DFT results

With r2SCAN, we obtain for rhombohedral C3NSc8Se3 in R-3m an imaginary part of the interband dielectric function at 0.5 eV of 24, an imaginary part of the interband dielectric function at 0.75 eV of 6.7, an imaginary part of the interband dielectric function at 1 eV of 2.7, an imaginary part of the interband dielectric function at 1.25 eV of 2.4, an imaginary part of the interband dielectric function at 1.5 eV of 4.2 and an imaginary part of the interband dielectric function at 2 eV of 7.7. With r2SCAN, we obtain for Sm2RuGe2 in C2/m an imaginary part of the interband dielectric function at 3 eV of 14 and an imaginary part of the interband dielectric function at 5 eV of 9.7. With r2SCAN, we obtain for trigonal Mg6PdRh2 in P-3m1 an imaginary part of the interband dielectric function at 0.5 eV of 72, an imaginary part of the interband dielectric function at 0.75 eV of 52, an imaginary part of the interband dielectric function at 1 eV of 30, an imaginary part of the interband dielectric function at 1.25 eV of 20, an imaginary part of the interband dielectric function at 1.5 eV of 18 and an imaginary part of the interband dielectric function at 2 eV of 11. Calculations on trigonal BaGe2YZn2 in P-3m1 with r2SCAN yield an imaginary part of the interband dielectric function at 3 eV of 10 and an imaginary part of the interband dielectric function at 5 eV of 8.9. Calculations on YPdPtAl in P-6m2 with r2SCAN yield an imaginary part of the interband dielectric function at 3 eV of 10 and an imaginary part of the interband dielectric function at 5 eV of 5.7. Calculations on orthorhombic Pt2Ru3V3 in Pmmm with r2SCAN yield an imaginary part of the interband dielectric function at 3 eV of 30 and an imaginary part of the interband dielectric function at 5 eV of 7.9. Calculations on monoclinic Au2Pd5Zn2 in C2/m with r2SCAN yield an imaginary part of the interband dielectric function at 0.5 eV of 62, an imaginary part of the interband dielectric function at 0.75 eV of 47, an imaginary part of the interband dielectric function at 1 eV of 39, an imaginary part of the interband dielectric function at 1.25 eV of 31, an imaginary part of the interband dielectric function at 1.5 eV of 25 and an imaginary part of the interband dielectric function at 2 eV of 18. Calculations on BaAl2Si2 in I4/mmm with r2SCAN yield an imaginary part of the interband dielectric function at 0.5 eV of 30, an imaginary part of the interband dielectric function at 0.75 eV of 12, an imaginary part of the interband dielectric function at 1 eV of 7.0, an imaginary part of the interband dielectric function at 1.25 eV of 6.5, an imaginary part of the interband dielectric function at 1.5 eV of 12 and an imaginary part of the interband dielectric function at 2 eV of 20. Calculations on cubic Au2SnY in Fm-3m with r2SCAN yield an imaginary part of the interband dielectric function at 0.5 eV of 20, an imaginary part of the interband dielectric function at 0.75 eV of 24, an imaginary part of the interband dielectric function at 1 eV of 35, an imaginary part of the interband dielectric function at 1.25 eV of 52, an imaginary part of the interband dielectric function at 1.5 eV of 38 and an imaginary part of the interband dielectric function at 2 eV of 12. With r2SCAN+rVV10, we obtain for La3P2Se in P-3m1 an imaginary part of the interband dielectric function at 3 eV of 5.9 and an imaginary part of the interband dielectric function at 5 eV of 6.9. Calculations on rhombohedral PSc5Te4 in R-3m with r2SCAN yield an imaginary part of the interband dielectric function at 0.5 eV of 41, an imaginary part of the interband dielectric function at 0.75 eV of 16, an imaginary part of the interband dielectric function at 1 eV of 6.4, an imaginary part of the interband dielectric function at 1.25 eV of 4.5, an imaginary part of the interband dielectric function at 1.5 eV of 3.9 and an imaginary part of the interband dielectric function at 2 eV of 3.8. Calculations on rhombohedral B6Ir12Sr in R-3m with r2SCAN yield an imaginary part of the interband dielectric function at 0.5 eV of 81, an imaginary part of the interband dielectric function at 0.75 eV of 44, an imaginary part of the interband dielectric function at 1 eV of 30, an imaginary part of the interband dielectric function at 1.25 eV of 28, an imaginary part of the interband dielectric function at 1.5 eV of 30 and an imaginary part of the interband dielectric function at 2 eV of 26. With r2SCAN+rVV10, we obtain for monoclinic ordered Sr0.5Ca0.5Bi2 in Pm an imaginary part of the interband dielectric function at 3 eV of 10 and an imaginary part of the interband dielectric function at 5 eV of 5.3. With r2SCAN, we obtain for Sc2Ge in P4/nmm an imaginary part of the interband dielectric function at 0.5 eV of 20, an imaginary part of the interband dielectric function at 0.75 eV of 21, an imaginary part of the interband dielectric function at 1 eV of 14, an imaginary part of the interband dielectric function at 1.25 eV of 16, an imaginary part of the interband dielectric function at 1.5 eV of 17 and an imaginary part of the interband dielectric function at 2 eV of 23. Calculations on orthorhombic AlBa2Zn3 in Fmmm with r2SCAN yield an imaginary part of the interband dielectric function at 0.5 eV of 64, an imaginary part of the interband dielectric function at 0.75 eV of 35, an imaginary part of the interband dielectric function at 1 eV of 31, an imaginary part of the interband dielectric function at 1.25 eV of 27, an imaginary part of the interband dielectric function at 1.5 eV of 17 and an imaginary part of the interband dielectric function at 2 eV of 7.1. Calculations on tetragonal As4La2PdPt3 in P-4m2 with r2SCAN yield an imaginary part of the interband dielectric function at 0.5 eV of 38, an imaginary part of the interband dielectric function at 0.75 eV of 42, an imaginary part of the interband dielectric function at 1 eV of 37, an imaginary part of the interband dielectric function at 1.25 eV of 21, an imaginary part of the interband dielectric function at 1.5 eV of 13 and an imaginary part of the interband dielectric function at 2 eV of 14. Calculations on tetragonal In4La3Si in I4/mcm with r2SCAN yield an imaginary part of the interband dielectric function at 0.5 eV of 83, an imaginary part of the interband dielectric function at 0.75 eV of 55, an imaginary part of the interband dielectric function at 1 eV of 36, an imaginary part of the interband dielectric function at 1.25 eV of 26, an imaginary part of the interband dielectric function at 1.5 eV of 20 and an imaginary part of the interband dielectric function at 2 eV of 16. Calculations on orthorhombic Nb2RhV in Ama2 with r2SCAN yield an imaginary part of the interband dielectric function at 3 eV of 17 and an imaginary part of the interband dielectric function at 5 eV of 13. Calculations on Sr2Ag9Zn6 in P6/mmm with r2SCAN yield an imaginary part of the interband dielectric function at 3 eV of 5.4 and an imaginary part of the interband dielectric function at 5 eV of 4.2. With r2SCAN+rVV10, we obtain for monoclinic Nb2PdTe6 in C2/m an imaginary part of the interband dielectric function at 0.5 eV of 8.9, an imaginary part of the interband dielectric function at 0.75 eV of 7.7, an imaginary part of the interband dielectric function at 1 eV of 15, an imaginary part of the interband dielectric function at 1.25 eV of 18, an imaginary part of the interband dielectric function at 1.5 eV of 15 and an imaginary part of the interband dielectric function at 2 eV of 14. With r2SCAN, we obtain for Zr3Pd4P4 in Pm an imaginary part of the interband dielectric function at 3 eV of 15 and an imaginary part of the interband dielectric function at 5 eV of 8.4. Calculations on monoclinic Ga2Ru3Zr2 in C2/m with r2SCAN yield an imaginary part of the interband dielectric function at 0.5 eV of 32, an imaginary part of the interband dielectric function at 0.75 eV of 21, an imaginary part of the interband dielectric function at 1 eV of 20, an imaginary part of the interband dielectric function at 1.25 eV of 19, an imaginary part of the interband dielectric function at 1.5 eV of 23 and an imaginary part of the interband dielectric function at 2 eV of 22. Calculations on orthorhombic ordered Mg0.5Zn0.5 in Pmma with r2SCAN yield an imaginary part of the interband dielectric function at 3 eV of 7.6 and an imaginary part of the interband dielectric function at 5 eV of 1.3. With r2SCAN, we obtain for cubic BRu6Ta2 in Fm-3m an imaginary part of the interband dielectric function at 3 eV of 32 and an imaginary part of the interband dielectric function at 5 eV of 14.